Calculated properties

compound & space group & system & method & remark & result \\
\hline
SnGe₅Se₅Te & No. 156 & - & BEEF-vdW & - & atomic volume 26.9 Å³ per atom \\
CaSiGeO₅ & No. 15 & - & AM05 & doubtful & harmonic average of the effective mass of holes over crystal directions 2.985 m₀ \\
ordered ZnS₀.₅Te₀.₅ & No. 156 & +3% [112̄0] uniaxial strain, lateral dimensions fixed & r2SCAN & without LO-TO splitting & highest phonon wavenumber at q = 0 (without LO–TO splitting) 319 cm-1 \\
intermetallic Ta₃Ru₄Cu & No. 47 & [001] axis strained uniaxially by +4.5% & MN12-L & - & density of states within about 0.2 eV of the Fermi energy 0.277 states/eV per atom \\